atomic H adsorbed on Ru(0001), with a quarter layer of O in hcp hollows (2×2), coverage 0.99 per nm²; rev-vdW-DF2; closest bonding distance of adsorbate H to surface Ru: 1.88 Å